DFT results

Crystal  Space group  Case  Functional  Result
TiNb  P4/mmm  -  r2SCAN  a 3.467 Å; length of lattice vector c 2.910 Å; ρ$_{calc}$ 6.683 g/cm^3; mean nearest-neighbor separation 2.851 Å; shortest nearest-neighbor distance 2.851 Å
CaSnO$_{3}$  R$\bar{3}$  molybdenum substitutional on tin, 1-in-6 replacement  rVV10+U  net μ$_{spin}$ per cell 2 μ_B; maximum site-projected spin moment 1.911 μ_B